DFT results

Crystal  Symmetry  Case  Functional  Remark  Result
VNi2Zn  P4/mmm  -  LDA  -  DOS near E$_F$ (about ±0.2 eV) 0.620 states/eV per atom; Fermi-surface average of v$_F$ 3.970 10⁵ m/s
hexagonal scandium diboride  #191  in the unit cell of AlB$_2$  PBEsol  -  single-crystal elastic constant C13 190.4 GPa; single-crystal elastic constant C33 569.5 GPa; single-crystal elastic constant C44 300.8 GPa; Poisson's ratio (Hill) 0.174; polycrystalline longitudinal sound velocity 12.80 km/s; polycrystalline transverse sound velocity 8.038 km/s
orthorhombic Al$_3$PAsSb  #20  at 1.5 GPa  PBEsol  -  lowest ω$_{opt}$(Γ) (< 0 if imaginary) 68.44 cm⁻¹; average lattice thermal conductivity at 300 K 24.43 W/m·K; lattice thermal conductivity (κ$_{xx}$ + κ$_{yy}$ + κ$_{zz}$)/3 at 300 K with one isotope per element 24.71 W/m·K
trigonal RhCaO$_6$Cl  #149  -  rMGGAC  -  electron effective mass 2.68 mₑ
trigonal HgCd$_5$S$_6$  #156  -  r2SCAN+D4  -  calculated E$_g$ 1.05 eV
tetragonal AgTmSe$_2$  #113  -  MGGAC  -  magnetization M 0.50 μB/atom
tetragonal NiCuNbTa  #99  -  PET-OMat-S (machine-learned potential)  without LO-TO splitting  highest-frequency Γ mode without LO–TO splitting 227 cm⁻¹
AlB2-type zirconium diboride  -  (10$\bar{1}$0) biaxial strain, ε = +1%  vdW-DF-cx  -  lowest ω$_{opt}$(Γ) (< 0 if imaginary) 439.6 cm⁻¹
cubic GaAgC$_4$N$_4$  #215  -  DD-RSH-CAM  -  calculated min. direct gap 9.185 eV
trigonal V$_2$HfBaO$_8$  #164  -  LDA  -  single-crystal elastic constant C33 114.2 GPa; single-crystal elastic constant C44 25.15 GPa; Poisson's ratio (Hill) 0.339; polycrystalline longitudinal sound velocity 4.971 km/s; polycrystalline transverse sound velocity 2.453 km/s; θ$_D$^el 326.2 K
EuInAlGe2  P3m1  -  HSE06  -  bulk modulus K 53 GPa
cubic SnCuPdSc  #216  -  HSE06  -  lowest ω$_{opt}$(Γ) (< 0 if imaginary) 100.5 cm⁻¹